{"compound": "amorphous InGaZnO4 (a-InGaZnO4)", "system": "Zn atom (bonded to 4 O; 2.82 Å from the defect) at an O vacancy (charge 0; the missing O was bonded to 1 In, 1 Ga and 1 Zn; nearest metals In at 1.4 Å, Ga at 1.6 Å, Zn at 2.3 Å, Zn at 2.8 Å and Zn at 3.0 Å)", "method": "LAK on r2SCAN geometries", "remark": "such values missed their lab check; a learned potential made the glass", "⁶⁷Zn C_Q [MHz]": -14.3}
{"compound": "clean Cu(111)", "system": "reaction HfI4 → HfI3* + I* at a full inhibitor layer of butanethiol (bound by BuSH → C4H9S* + ½ H2; 6.1 per nm²), 1.48 nm² cell, gas at 10 Pa", "method": "transition-state theory on optB88-vdW//r2SCAN+rVV10", "remark": "not checked against measurements; a higher saddle may lie on the way; a product has no bond to the surface, and might desorb; an inhibitor lifts off the surface, over an unknown barrier; an unconfirmed saddle; includes a rearrangement of the surface; the inhibitors move aside, over an unknown barrier; with estimated vibrations", "log10 of the site-normalised net rate (s⁻¹) at 150 °C, parallel reactions not considered": -18.8, "log10 of the site-normalised net rate (s⁻¹) at 250 °C, parallel reactions not considered": -15.5, "log10 of the site-normalised net rate (s⁻¹) at 350 °C, parallel reactions not considered": -13.2}
{"compound": "alpha-OSn", "system": "phosphorus dopant on a tin site, in the growth that favours it most, with chemical potentials relative to the elements of -1.46 eV for P and 0 eV for Sn", "method": "r2SCAN+rVV10 with HSE06 band edges + a hydrogenic model with r2SCAN's band mass", "remark": "an unsure finite-size correction; not checked against measurements", "energy of formation for net charge 0 with the electron chemical potential at the VBM [eV]": 2.52}
{"compound": "reaction TiBr4(g) + 4 SiH2Cl2(g) → TiSi2(s) + 2 SiBr2(g) + 8 HCl(g)", "method": "ωB97M-V with measured sublimation enthalpies and rev-vdW-DF2's formation energy of the solid", "remark": "this method missed its lab check", "298 K reaction enthalpy [eV]": 7.84}
{"compound": "Pd_5 on fully CH3-terminated Si(111) (one CH3 on each top Si atom)", "system": "lowest form found, unreacted with the surface", "method": "rev-vdW-DF2", "remark": "the same calculation in r2SCAN+rVV10 missed its lab check; may include a change of the surface itself; an atom lies within the surface; includes the cost of raising sunken adatoms to the surface; rests on an intact structure that is metastable against reacting with the surface", "cluster binding energy per atom vs. separated adatoms on the surface (positive = bound) [eV]": -0.91, "energy required to detach a single atom from the cluster onto the bare surface as an isolated adatom [eV]": -0.03}
{"compound": "monoclinic HfO2", "space_group": "P21/c", "system": "mercury dopant on a hafnium site, net spin 1 μB at charge -3 and 0 μB at charge -4, in a metastable form at charge -3", "method": "r2SCAN + one-dimensional multiphonon theory with HSE06 coupling", "remark": "one charge is never the lowest (negative U); it has rearranged away from the named sites; the host also self-traps holes; other routes probably dominate; such values missed their lab check badly, and real capture can be far faster", "hole capture cross section by direct multiphonon emission at room temperature for the defect in charge state -4 [cm²]": 1.2e-22}
{"compound": "clean Mo(110)", "system": "ordered monolayer of the thiol C6H5F9S (R-SH → RS* + ½ H2, R = 1H,1H,2H,2H-perfluorohexyl)", "method": "rev-vdW-DF2", "remark": "this kind of calculation missed its lab check", "grafting density giving the lowest per-molecule energy (of 2.38, 2.86 and 3.58) [molecules/nm²]": 2.86}
{"compound": "gaseous MoCp(NH2)", "system": "name: amido(cyclopentadienyl)molybdenum", "method": "r2SCAN-D4//ωB97X-D3(BJ)", "remark": "the singlet is spin-contaminated, so the true gap is probably about twice this", "ΔE(triplet → singlet) excluding zero-point energy [eV]": 0.24}
{"compound": "Ru(0001) with one fcc-bound H atom per top-layer Ru atom", "system": "reacted NEt3 (turned into C6H16N (with H from the slab, with no bond to the surface)), coverage 0.99 per nm²", "method": "r2SCAN on r2SCAN+rVV10 geometries", "remark": "other products may be lower", "work function with the adsorbate present [eV]": 2.47}
{"compound": "dissociation of adsorbed CH3C(CH2)N into CH3C(CH)N* and H* on Al-terminated Al3Ta(110)", "method": "optB88-vdW//rev-vdW-DF2", "remark": "not checked against measurements", "ΔE_rxn (species adsorbed separately) [eV]": 0.39}
{"compound": "monolayer MoS2, after replacing 11.5 S per nm² by Cl", "system": "reaction S(surface) + HCl(g) + 1/2 H2(g) → Cl(surface) + H2S(g), 1.40 nm² cell", "method": "RPBE//r2SCAN+rVV10", "remark": "not checked against measurements", "mean reaction energy between zero coverage and this coverage [eV]": 1.19, "mean reaction energy between 8.6 nm⁻² and this coverage [eV]": 0.72}
{"compound": "otherwise H-passivated Si(110) surface", "system": "reaction SiHCl3(g) → SiHCl2* + Cl* (dissociative adsorption; SiHCl2 goes to the Ge atom and Cl to the Si atom) at two bonded surface atoms (bare Si and bare Ge), 1.25 nm² cell", "method": "HSE06-D3(BJ)//r2SCAN+rVV10", "remark": "r2SCAN+rVV10 missed its lab check on barriers", "activation barrier from the adsorbed state [eV]": 0.29, "transition-state energy relative to the separated reactants [eV]": -0.24, "reverse activation energy [eV]": 2.09, "ΔE‡_overall, largest rise from any state to a subsequent one [eV]": 0.29}
{"compound": "hydroxylated α-Al2O3(0001), with 15.3 bridging OH per nm²", "system": "surface O atom (bonded to 2 Al, and to Mg of the adsorbate; level with the adsorbate-free surface's top heavy atom) beside the adsorbed product of the step O-H* + MgCp2 → O-Mg(C5H5)* + CpH, coverage 0.73 per nm²", "method": "r2SCAN on r2SCAN+rVV10 geometries", "remark": "the product may have lower forms", "Bader atomic charge q(O) in the electronic ground state [e]": -1.63, "Bader charge of O with the core hole (hole charge included) [e]": -0.91}
{"compound": "gaseous NiCl2(py)", "system": "name: dichloro(pyridine)nickel", "method": "ωB97M-V without VV10//ωB97X-D3(BJ)", "remark": "not checked against measurements", "mean static electronic polarisability [Å³]": 17.7}
{"compound": "bilayer of WSSe (S-W-Se from the bottom) on MoSSe (S-Mo-Se from the bottom) in AbA CaC stacking", "system": "sites lettered from the bottom, anions in capitals, strained to a common lattice", "method": "LDA", "remark": "not checked against measurements", "VBM relative to the vacuum level above [eV]": -4.653, "energy of the conduction band bottom with the top-side vacuum level set to zero [eV]": -3.606}
{"compound": "hydroxylated monoclinic ZrO2(-111), with 4.5 bridging OH per nm²", "system": "reaction O-H* + HfCl4 → O-HfCl3* + HCl at a full inhibitor layer of aniline (bound by aniline + OH* → C6H6N* + H2O; 2.3 per nm²), 1.33 nm² cell, gas at 10 Pa", "method": "transition-state theory on optB88-vdW//r2SCAN+rVV10", "remark": "not checked against measurements; an unconfirmed saddle; the separated products may be too high; with estimated vibrations", "log10 of the site-normalised net rate (s⁻¹) at 150 °C, parallel reactions not considered": 4.2, "log10 of the site-normalised net rate (s⁻¹) at 250 °C, parallel reactions not considered": 4.1, "log10 of the site-normalised net rate (s⁻¹) at 350 °C, parallel reactions not considered": 4.1}
{"compound": "AlN", "system": "nitrogen interstitial, charge 0, spin 1/2, about Cs symmetry, nucleus: Al with 4 N at 1.87 to 1.90 Å, 4.44 Å from the atom with the most spin, mean of 2 alike", "method": "DD-PBE0 on HSE06 geometries", "remark": "the isotropic part lacks core polarization", "²⁷Al isotropic hyperfine coupling constant [MHz]": 4.10, "axial part b of the aluminum-27 hyperfine interaction (A∥ = A_iso + 2b) [MHz]": 0.64}
{"compound": "amorphous multicomponent oxide with In, Ga and Zn cations in a mole ratio of 4:1:1", "system": "O atom (neighbours In at 2.05 Å (which has 5 O), In at 2.11 Å (6 O), Zn at 2.16 Å (5 O), In at 2.19 Å (6 O)), defect-free, quenched sample 3, 1 eV broadening, energy scale calibrated to ZnO's measured peak", "method": "LAK with a full core hole on r2SCAN geometries", "remark": "such values missed their lab check; a learned potential made the glass", "leading-edge position of the O K-edge XAS at σ_abs = 0.25 Mb [eV]": 531.54, "center of gravity of the O K-edge absorption from 528 to 548 eV [eV]": 538.57, "energy position of peak 1 of 4 in the O K-edge X-ray absorption near-edge structure [eV]": 532.9, "O K-edge XAS peak position (peak 2 of 4) [eV]": 534.9, "O K-edge absorption peak energy (3rd of 4 peaks) [eV]": 540.3, "O K-edge XANES peak energy (peak 4 of 4) [eV]": 545.5}
{"compound": "α-GeSe", "space_group": "Pnma", "system": "interstitial molybdenum atom", "method": "r2SCAN+rVV10", "remark": "this charge state isn't settled", "r_min(Mo–Se), charge state q = +3 [Å]": 2.53, "r_min(Mo–Ge), charge state q = +1 [Å]": 2.50, "r_min(Mo–Ge), charge state q = 0 [Å]": 2.54, "r_min(Mo–Se), charge state q = -3 [Å]": 2.51, "r_min(Mo–Ge), charge state q = -4 [Å]": 2.50}
{"compound": "gaseous RhCp(C2Me2)(CO)", "system": "name: (2-butyne)(carbonyl)(cyclopentadienyl)rhodium", "method": "PBE0-D3(BJ)//ωB97X-D3(BJ)", "remark": "not checked against measurements", "vertical ionization energy [eV]": 7.18, "AIE [eV]": 6.74, "adiabatic electron affinity (AEA) for forming the rearranged anion [eV]": 0.19, "vertical electron detachment energy of the rearranged anion [eV]": 2.33}
{"compound": "alpha-quartz O2Si", "space_group": "P3221", "system": "rhenium dopant on a silicon site, net spin 1 μB at charge +2 and 2 μB at charge +1", "method": "HISS", "remark": "such barriers missed their lab check, and real ones can be far lower", "Marcus barrier for valence-band hole capture by the +1 charge state [eV]": 0.06}
{"compound": "isolated system of one neutral thallium atom and one neutral bismuth atom", "system": "lowest electronic state found, relative to the separate atoms", "method": "scalar-relativistic MP2", "remark": "not checked against measurements; lacks spin-orbit coupling, which matters here", "interaction energy ΔE_int at 2 Å [eV]": 4.642, "interaction energy ΔE_int at 2.2 Å [eV]": 1.186, "interaction energy ΔE_int at 2.4 Å [eV]": -0.209, "interaction energy ΔE_int at 2.6 Å [eV]": -0.907}
{"compound": "the gas-phase reaction [CuH]2 → 2 CuH", "method": "r2SCAN-D4//PBE0-D3(BJ)", "remark": "not checked against measurements", "Δ_dissH(298 K) [kJ mol⁻¹]": 145.0}
{"compound": "AsIn", "system": "arsenic monovacancy (V_As), charge +3, no free-carrier scattering, 1e20 defects/cm³", "method": "HSE06 (partly with r2SCAN force constants) + T-matrix and Boltzmann transport", "remark": "the same calculation in r2SCAN missed its lab check on dopants that give free carriers; the defect's scattering is probably a little low; a lower structure may have been missed; this charge state may not be the stable one", "200 K lattice thermal conductivity [W m-1 K-1]": 12.3, "400 K lattice thermal conductivity [W m-1 K-1]": 7.57, "600 K lattice thermal conductivity [W m-1 K-1]": 5.58}